{"formula": "rhombohedral ScIn3BN5", "sg": "R3m, #160", "xc": "PET-MAD-S 1.6 (machine-learned potential)", "frequency of the lowest Γ-point optical mode (negative values denote imaginary frequencies) [cm-1]": -320.1}
{"formula": "hexagonal Sc3CoAl3Si2", "sg": "P-62m, #189", "xc": "DFT-PBEsol", "E_f [eV per atom]": -0.77}
{"formula": "monoclinic CaBi2S3O", "sg": "Cm, #8", "xc": "DFT-PBEsol", "cell volume per atom [A^3/atom]": 24.2}
{"formula": "Ta5Ru", "sg": "Cmmm", "xc": "DFT-PBEsol", "vL (polycrystal) [km/s]": 4.473, "aggregate shear-wave velocity VS [km/s]": 2.145, "Debye temperature from elastic wave velocities [K]": 280.4}